Calculated properties

compound	symmetry	case	functional	remark	result
amorphous indium gallium zinc oxide with an atomic ratio of In:Ga:Zn = 2:1:2	-	Zn atom (bonded to 4 O; 3.33 Å from the defect) at an O vacancy holding one H (charge +1; as H on metal; the missing O was bonded to 1 In, 1 Ga and 1 Zn; nearest metals Ga at 1.7 Å, In at 2.3 Å, Zn at 2.4 Å, In at 3.3 Å and Zn at 3.3 Å)	LAK on r²SCAN geometries	such values missed their lab check; a learned potential made the glass; the sign means little, as η is near 1	⁶⁷Zn NQCC (C_Q) 10.7 MHz
amorphous indium gallium oxide with an atomic In:Ga ratio of 2:1	-	O atom (bonded to 2 In and 1 Ga at 1.83 to 2.13 Å), defect-free, quenched sample 6	HSE06 on r²SCAN geometries	such values missed their lab check; a learned potential made the glass	¹⁷O quadrupole coupling C_Q (eQV_zz/h) 5.12 MHz
reaction HfCpCl3* → Hf(cyclo[CCHCHCHCH])Cl3* + H* on Hf/N-terminated HfN(100)	-	-	optB88-vdW//rev-vdW-DF2	the same calculation in rev-vdW-DF2 missed its lab check	barrier height from the adsorbed reactant to the transition state 1.00 eV; E_TS relative to the gas-phase reactant -2.67 eV
Si(111) with a full top-site F termination (one F per top Si atom) after adsorbing 3.5 F per nm²	-	reaction 1/2 F2(g) → F(surface), 1.15 nm² cell	HSE06//r²SCAN+rVV10	r2SCAN+rVV10 missed its lab check on metals; a rebuilt layer, which a real surface needn't reach	ΔE_r averaged over coverage from 0 to this value -3.65 eV; mean reaction energy between 1.7 nm⁻² and this coverage -4.13 eV
amorphous HfO₂ on an amorphous InGaZnO₄ substrate	-	In atom (bonded to 3 O at 2.30 to 2.34 Å; 2.8 Å from the defect's centre; 0.1 Å into the amorphous InGaZnO4 from the interface) at an O vacancy (charge 0; 1.9 Å into the amorphous HfO2 from the interface) in a stack	r²SCAN ΔSCF on HSE06 geometries	atoms' shifts narrowly missed their lab check; one small model of the interface; includes a wider rearrangement of the stack; atoms move off their sites; the carrier is trapped on other atoms nearby	In 3d core-level shift relative to the same atom in the defect-free structure -1.06 eV
diffusion of the pair of substitutional Ti and a vacancy on Si sites in bulk MnP-type NiSi	-	-	RPBE	not checked against measurements	energy barrier for migration 1.06 eV
W(CH₃)₆(g) + 3 N₂H₄(g) → W(s) + 6 HCN(g) + 12 H₂(g)	-	-	ωB97M-V with measured sublimation enthalpies	this method missed its lab check	ΔH_r at 298 K 3.40 eV
GaAl3P4	P-43m	Na on Al's site, an ordered alloy, in the growth that favours it most, with chemical potentials relative to the elements of -0.71 eV for Na and -1.18 eV for Al	r²SCAN with HSE06 band edges	not checked against measurements	formation energy at the VBM for charge state +3 3.40 eV; formation energy at the VBM for charge state +1 2.98 eV; formation energy at the VBM for charge state 0 3.45 eV; formation energy at the VBM for charge state -1 4.06 eV; formation energy at the VBM for charge state -2 5.30 eV; E_form (E_F at midgap) 2.91 eV
substitutional C on the Ga site near the interface of Al₂O₃ on GaN(0001)	-	3.3 Å into the GaN from interface 1, the Ga face, (0001), of GaN against Al2O3	HSE06	one site in one model; this method missed its lab check	(+1/-1) charge transition level above the VBM of GaN 3.11 eV
gas-phase dissociative electron attachment e⁻ + VEtCl3 → VEtCl2⁻ (rearranged) + Cl	-	-	CCSD(T)//ωB97X-D3(BJ)	not checked against measurements; a large triples correction	thermodynamic threshold energy at 0 K 1.55 eV
amorphous In-Ga-Zn oxide (In:Ga:Zn = 10:1:1)	-	O atom (bonded to 4 In; to 3 In without the defect; 3.57 Å from the defect) at an O vacancy holding one H (charge -1; as H on metal; the missing O was bonded to 2 In and 1 Ga; nearest metals In at 1.6 Å, In at 2.1 Å, Ga at 2.4 Å, Zn at 3.6 Å and In at 3.9 Å)	r2SCAN	such values missed their lab check; a learned potential made the glass; it may ionize in a larger cell; metals trap two of the electrons, and in HSE06 such forms are almost never as stable as charge +1	¹⁷O quadrupole coupling C_Q (eQV_zz/h) 2.43 MHz; asymmetry η_Q of the quadrupole coupling tensor 0.49
S added to a threefold-coordinated Si atom (bonded to three O) near the interface of SiO₂ with the polar surfaces of 4H-SiC	-	4.6 Å into the amorphous SiO2 from interface 1, the Si face, (0001), of 4H-SiC against SiO2	HISS	one site in one model; the site was built around H, so may be tight; a lower structure may be missing; not checked against measurements	energy required to remove the S atom to a free neutral atom at fixed defect charge 0 3.64 eV; energy required to remove the S atom to a free neutral atom at fixed defect charge -1 4.99 eV; binding energy relative to an isolated S atom (positive if bound) with the Fermi level at the 4H-SiC valence band maximum 1.23 eV; binding energy relative to an isolated S atom with the Fermi level at midgap of 4H-SiC (positive = bound) 3.07 eV; S binding energy E_b (free-atom reference, positive if bound, E_F at the 4H-SiC CBM) 4.99 eV
P-on-In substitution close to the interface of a pseudomorphic In₀.₅Ga₀.₅As layer on InP(001)	-	3.8 Å into the InP from interface 1, at a site bonded to 4 P	HSE06	one site in one model	total spin moment in charge state +1 1 Bohr magnetons; nearest-neighbour distance of the P atom (P–P), q = +1 2.272 Å; IAO charge of the P atom, charge state +1 0.28 e; Hirshfeld spin population of the most spin-polarized atom, P, charge state +1 0.32 Bohr magnetons
monoclinic gallium sesquioxide	-	Te on the O site, charge +1, spin 1/2, on the O site with 3 Ga at a mean 1.91 Å, about Cs symmetry, nucleus: Ga with 3 O at 1.82 to 1.83 Å and 1 Te at 2.51 Å, 2.51 Å from the atom with the most spin	HSE06	this charge is never the stable one; the isotropic part lacks core polarization	isotropic hf interaction constant a of ⁶⁹Ga -29.7 MHz; anisotropic part (A∥ − a_iso)/2 of the ⁶⁹Ga hyperfine interaction -0.67 MHz
amorphous InGaZnO4 (cooled at 3 K/ps)	-	H atom (neighbours Zn at 1.72 Å (which has 4 O), In at 1.96 Å (5 O); nearest O at 2.58 and 2.58 Å) at an O vacancy with one H 4.4 Å away (charge +1; as H on metal; the missing O was bonded to 2 Ga and 1 Zn; the metals nearest to the vacant site are Ga at 1.8 Å, Ga at 2.0 Å, Zn at 2.7 Å, Zn at 2.9 Å and Zn at 3.2 Å)	r2SCAN	such values missed their lab check, which had only other elements; a learned potential made the glass	C_Q(²H) 0.035 MHz; asymmetry η_Q of the quadrupole coupling tensor 0.63
reaction Ru(EtCp)2* → Ru(cyclo[C(CHCH3)CHCHCHCH])(EtCp)* + H* on Al-terminated RuAl(100) precovered with 13.6 H per nm²	-	1.61 nm² cell	optB88-vdW//rev-vdW-DF2	the same calculation in rev-vdW-DF2 missed its lab check on clean surfaces' barriers	barrier height from the adsorbed reactant to the transition state 1.02 eV